Q: What does DD-PBE0 on HSE06 geometries give for a complex of cadmium substituting for indium and carbon substituting for phosphorus in zinc-blende indium monophosphide (charge -1, spin 1/2, about C3v symmetry, nucleus: P with 3 In at 2.53 to 2.55 Å and 1 Cd at 2.56 Å, 4.3 Å from the atom with the most spin, mean of 3 alike)?
A: The atomic spin population (Voronoi partitioning) is 0.025 electrons.

Task: estimate the DFT-HSE06 result for an O vacancy near the interface of amorphous Al2O3 on ZnO(11-20) (2.4 Å into the ZnO from interface 2, at a site bonded to 4 Zn) (remark: one site in one model; this method missed its lab check).
Answer: Fermi contact coupling of 67Zn at the atom carrying the most spin, charge state +1 198.3 MHz

Task: estimate the r²SCAN+rVV10 result for the etch step (*F)(*NH)AlF2 → the surface without it + AlF3(g) (AlF3 leaving; once the site has reacted with 3 HF) on bare AlN(10-10) (0.93 nm² cell) (remark: the initial surface has a lower form).
Answer: E_HOMO − E_vac of the slab before reaction -6.57 eV and lowest unoccupied level of the slab relative to the vacuum level before reaction -3.60 eV

Q: What does harmonic transition-state theory on r²SCAN+rVV10//rev-vdW-DF2 give for the reaction CH3CH2C* → CH3CHC* + H* on Rh(100) (remark: the same calculation in rev-vdW-DF2 missed its lab check on barriers)?
A: The lg(k_fwd/s⁻¹) at 200 °C is 8.0, the lg(k_fwd/s⁻¹) at 300 °C is 8.9, the lg(k_fwd/s⁻¹) at 400 °C is 9.5 and the log10 of the reverse rate coefficient in s⁻¹ per surface site at 300 °C, for unit coverages of the reacting species is 7.4.

Q: What does B3LYP-D4/C-PCM give for the second transition state in the aqueous cleavage of the Si-O bond of Si(OH)3-OAs(OH)2 (a cluster model of arsenic-doped oxide) by H2F3⁻ (3 further explicit waters, etchant at 1 mol/L, associative path; at this point: H transfer)?
A: The length of the Si–O bond to the leaving group is 1.820 Å and the modulus of the imaginary frequency ω_i is 659 cm^-1.

Q: What does r²SCAN+rVV10//rev-vdW-DF2 give for the reaction Si2H6* → 2 SiH3* on Ni/Si-terminated NiSi(111) precovered with 1.9 (Cp) per nm² (slab cell with a surface area of 1.54 nm²) (remark: the same calculation in rev-vdW-DF2 missed its lab check on clean surfaces' barriers; only an estimate, as no saddle converged; it binds differently on the clean surface; the clean surface's cell may differ in width)?
A: The transition-state destabilisation relative to the clean surface, both energies referenced to the gas (positive = less stable) is -0.04 eV.

Q: What does DFT-HSE06 give for an extra O atom at the dangling bond of a C atom bound to three Si atoms near the interface of SiO2 on the (0001) and (000-1) faces of 4H-SiC (0.9 Å from the SiO2/4H-SiC(000-1) C-face interface (interface 2), on the 4H-SiC side) (remark: one site in one model; shallow levels aren't counted; a lower structure may be missing; the passivant also bonds to other atoms)?
A: The stable charge state q at E_F = E_V (4H-SiC) is 1 e and the equilibrium charge state at E_F = E_C in 4H-SiC is -1 e.

Q: What does r²SCAN+rVV10 give for the ligand transfer F* + SiCl3(CH3) → Cl* + SiFCl2(CH3), which hands Cl to a top Zn atom (originally bonded to 5 F) on ZnF2(110) facet (1.65 nm² slab cell)?
A: The Bader charge on the reacting Zn atom in the transition state is 1.48 e, the Bader charge on the reacting F atom in the transition state is -0.83 e, the Bader charge on the reacting Si atom in the transition state is 2.96 e and the Bader charge on the reacting Cl atom in the transition state is -0.69 e.

Q: What does optB88-vdW on rev-vdW-DF2 geometries give for an ordered monolayer of the sulfonic acid C6H6O3S (R-SO3H → RSO3* + ½ H2, R = phenyl) on bare Ni(111) (4.81 molecules per nm², 2 per cell) (remark: this kind of calculation missed its lab check; such changes were mostly too negative; noisy by about 0.05 eV)?
A: The WF shift vs. uncoated substrate is -2.70 eV.

Q: What does r²SCAN+rVV10 give for a C atom (bonded to 2 F and C, and to Ge of the surface; C-F 1.36 to 1.37 Å, C-C 1.50 Å, C-surface Ge 2.03 Å) of intact adsorbed hexafluorobutadiene on clean Ge(100)-p(2×2) with buckled dimers (coverage 0.78 × 10¹⁴ cm⁻²)?
A: The height relative to the topmost heavy atom of the surface before adsorption is 1.4 Å.

Q: What does rev-vdW-DF2 give for cobalt cluster (n = 3) on a bare alpha-phase MoO3(010) substrate (adsorbed without reacting with the surface) (remark: the same calculation in r2SCAN+rVV10 missed its lab check; may include a change of the surface itself; an atom lies within the surface)?
A: The ΔE(upright or heaped − flat-lying) is 0.15 eV.

Q: What does PBE0-D3(BJ)//ωB97X-D3(BJ) give for the gas-phase ion-pair formation e⁻ + GaCl2(hfac) → GaCl2⁺ + hfac⁻ + e⁻ (hfac: hexafluoroacetylacetonato) (remark: not checked against measurements)?
A: The thermodynamic energy threshold E_thr at 0 K is 8.49 eV.